Computed values

BiSbSe₂Te (space group R3m, No. 160), ultrathin sheet, number of layers: 1 by SevenNet-0+D3(BJ) (machine-learned potential) -> cleavage energy 0.47 J/m²
ZrSeTe (space group P-3m1), sheet, 1 layer by LDA -> cleavage energy 0.24 J/m²
W2MoS5Se (space group Cm), sheet, 1 layer by r2SCAN+D3(BJ) -> cleavage energy 0.45 J/m²
lead(II) oxalate (space group P1̄, No. 2), ultrathin sheet, number of layers: 1 by LDA -> cleavage energy 0.48 J/m²
gallium monosulfide (space group R3̄m, No. 166), ultrathin sheet, number of layers: 1 by rVV10 -> cleavage energy 0.31 J/m²
Bi₂Sb₂SeTe₅ (space group Pm, No. 6), ultrathin sheet, number of layers: 1 by PET-OMat-S+D3(BJ) (machine-learned potential) -> cleavage energy 0.37 J/m²
4H-NbSe2 (space group P-6m2), sheet, 4 layers by PBE+D3(BJ) -> cleavage energy 0.69 J/m²
diindium trisulfide (space group R3̄m, No. 166), ultrathin sheet, number of layers: 1 by LDA -> cleavage energy 0.18 J/m²